Simulation summary

r²SCAN predicts that Cu<sub>2</sub>SiTe<sub>3</sub> (space group Cc) (temperature: 600, carriers: electrons, doping: 19) has a share of polar phonons in the pure crystal's scattering of electrons at 600 K of 50 %, a rate at which polar phonons scatter electrons in the pure crystal at 600 K of 20.6 per ps, a conductivity with 10¹⁹ electrons per cm³ at 600 K by AMSET of 85 S/cm, an electrons' deformation potential of 4.5 eV and an electronic permittivity, as AMSET was given it of 14.6.
r²SCAN, for the best-conducting or the mean polarisation gives Ir<sub>2</sub>Mo (space group Pnma) (remark: above a zero of ε1 at 1.30 eV that is too damped to count) an energy of the lowest plasmon for the best-conducting or the mean polarisation of 12.81 eV.
r²SCAN+rVV10 gives Pb<sub>2</sub>PoTe (space group R-3m) a net magnetic moment of 0.00 μB/atom.
r²SCAN predicts that Ga<sub>3</sub>AuMg<sub>2</sub> (space group P3m1) has a volume of 18.6 Å³/atom.
r²SCAN predicts that the (301) surface of ZrPt8 (space group I4/mmm) has a work function of 5.24 eV.
r²SCAN predicts that HfZrFe4 (space group F-43m) has a bulk modulus of 144 GPa.
r²SCAN, at 300 K with vibrations gives HfTa3C4 (space group Pm-3m) a volume at 300 K with vibrations by r2SCAN of 11.49 Å³ per atom.
HSE06 predicts that Mg<sub>3</sub>Si<sub>4</sub>O<sub>12</sub> (space group Cc) has a calculated least direct gap of 5.52 eV.
a thermal average over PBEsol's bands (fitted to HSE06's) gives AlScCO (space group P6<sub>3</sub>mc) a holes' conductivity mass on HSE06's bands of 0.864 mₑ.
r²SCAN gives K4MgMo3O12 (space group P-1) a shear modulus of 14 GPa and a Young's modulus of 35 GPa.
r²SCAN gives CoMnP (space group Pnma) a width of the hyperbolic range of photon energy of 0.00 eV, a chroma C* of 1, a lightness L* of 77, a redness a* of -1, a yellowness b* of -1 and a least plasma energy over polarisations of 2.06 eV.
Boltzmann equation in r²SCAN predicts that Sc2InO (space group Cmcm) (remark: without scattering by electrons; metallic, and in good metals electrons carry most of the heat; the lattice part leaves out scattering by electrons, so may be too high) has a ratio of the best direction's lattice thermal conductivity to the worst's at 300 K by the Boltzmann equation in r2SCAN of 2.91, a lattice thermal conductivity in r2SCAN at 300 K in the worst direction of 4.74 W/(m K) and a mean lattice thermal conductivity at 300 K by the Boltzmann equation in r2SCAN of 10.41 W/(m K).